1. Sb at the symmetric [1-210] tilt grain boundary with (10-11) boundary plane in hcp Ru, most stable site, one solute atom per 0.66 nm²: r²SCAN minimum Sb-Ru distance from the solute 2.61 angstrom, Bader charge of solute Sb 0.41 e, antimony solute atomic volume from Voronoi analysis 14.0 Å3